Formula, Symmetry, Functional, Result, measured
Ce6CsO12, "P-3m1, No. 164", DFT (r2SCAN), D_calc 6.81 g cm⁻³; energy relative to competing phases 6 meV per atom; E_coh 6.62 eV per atom; density of states at the Fermi level 0.61 per eV per atom, -
GaB6, "C2/m, No. 12", DFT (r2SCAN), D_calc 3.59 g cm⁻³; energy relative to competing phases 81 meV per atom; E_coh 5.63 eV per atom; density of states at the Fermi level 0.06 per eV per atom, -
PtHf2N, "Cmcm, No. 63", DFT (r2SCAN), D_calc 15.76 g cm⁻³; energy relative to competing phases 118 meV per atom; E_coh 7.30 eV per atom; density of states at the Fermi level 0.60 per eV per atom, -
Ba3As14, R-3m, r²SCAN+rVV10, D_calc 3.68 g cm⁻³; E_coh 3.23 eV per atom, -
Cd2Ge2AsP3, "C2, No. 5", DFT (r2SCAN), D_calc 4.83 g cm⁻³; energy relative to competing phases 3 meV per atom; E_coh 3.03 eV per atom, -
Mo4Ta8AsSe23, "Cm, No. 8", r²SCAN+rVV10, D_calc 7.97 g cm⁻³; energy relative to competing phases 26 meV per atom; density of states at the Fermi level 0.26 per eV per atom, -
Au, "P-3, No. 147", r²SCAN+rVV10, D_calc 18.69 g cm⁻³; E_coh 3.78 eV per atom; density of states at the Fermi level 0.276 per eV per atom, "Au (Fm-3m): cohesive energy 90 kcal/mol (298 K, heat of sublimation at 25 C); Au (fc cubic, Fm-3m): density 19.3 g/cm³ (293 K)"
BiAs, "R3, No. 146", r²SCAN+rVV10, D_calc 7.86 g cm⁻³; energy relative to competing phases 89 meV per atom; E_coh 2.76 eV per atom; density of states at the Fermi level 0.14 per eV per atom, -
Gd8CuGa7O24, P21/c, DFT (r2SCAN), D_calc 8.12 g cm⁻³; energy relative to competing phases 31 meV per atom; E_coh 5.94 eV per atom, -
InTa3S6, R32, r²SCAN+rVV10, D_calc 6.79 g cm⁻³; energy relative to competing phases 11 meV per atom; E_coh 5.76 eV per atom; density of states at the Fermi level 0.50 per eV per atom, -
Ba20OTe19, Cc, r²SCAN+rVV10, D_calc 5.03 g cm⁻³; energy relative to competing phases 35 meV per atom; E_coh 4.49 eV per atom, -
triclinic CaGe2O5, -, DFT (r2SCAN), D_calc 4.83 g cm⁻³; energy relative to competing phases 6 meV per atom; E_coh 5.26 eV per atom, CaGe2O5 (phase not stated): density 4.86 g/cm³